formula; system; method; remark; rising-edge energy at 0.25 Mb in the O K-edge absorption spectrum [eV]; O K-edge absorption centroid position in the 528–548 eV window [eV]; 1st peak energy in O K-XANES (of 3 peaks) [eV]; hν at the 2nd of 3 O K-edge absorption maxima [eV]; O K-edge XANES peak position (peak 3 of 3) [eV]
amorphous In-Ga mixed oxide with a molar In-to-Ga ratio of 1:5; "O atom (of a hydroxyl; neighbours Ga at 1.90 Å (which has 4 O), Ga at 2.06 Å (5 O); H at 0.977 Å; 0.98 Å from the defect) at interstitial H (charge +1; as a hydroxyl; nearest metals Ga at 2.4 Å, Ga at 2.6 Å, Ga at 2.9 Å, Ga at 2.9 Å and In at 3.1 Å), 1 eV broadening, energy scale calibrated to ZnO's measured peak"; r²SCAN with half a core hole; "such values missed their lab check; a learned potential made the glass; includes a lasting rearrangement of the glass"; 534.44; 540.19; 538.6; 541.0; 545.0